Calculated properties

amorphous SiO2 with 4.1 F per nm², etch step (*O)2SiF2 + H2O(g) → (*O)SiF2(OH) + *OH (H2O breaking the Si-O back bond; once the site has reacted with 1 HF), at the Si that starts bonded to F at 1.56, F at 1.57, O at 1.60 and O at 1.60 Å, whose 1.60 Å bond breaks, 1.45 nm² cell | transition-state theory on rev-vdW-DF2//r2SCAN+rVV10 (remark: r2SCAN+rVV10 missed its lab check on barriers; one patch of a glass that a learned potential made; one site of one small amorphous model; the surface is metastable, as it has a lower form) | log10 of the rate of crossing the barrier in s⁻¹ (from the gas at 1 Torr, per free site, 25 °C) -8.6 | log10 of the rate of crossing the barrier in s⁻¹ (from the gas at 1 Torr, per free site, 250 °C) -4.1 | log10 of the rate of crossing the barrier in s⁻¹ (from the gas at 1 Torr, per free site, 600 °C) -1.6 | log10 of the rate constant of crossing the barrier in s⁻¹ (from the adsorbed state, 25 °C) -3.8 | log10 of the rate constant of crossing the barrier in s⁻¹ (from the adsorbed state, 250 °C) 3.0 | log10 of the rate constant of crossing the barrier in s⁻¹ (from the adsorbed state, 600 °C) 6.6